We ran GGA-PBEsol on Ga2AlP3 (space group I-4m2) and found that its cell volume per atom is 20 Å^3/atom.
We ran GGA-PBE on ScPb$_{2}$TaO$_{6}$ (space group No. 25) (+1% uniaxial deformation along [001]) and found that its strain-induced change in total energy is 0.096 meV atom⁻¹ and its uniaxial stress (tension positive) is 0.407 GPa.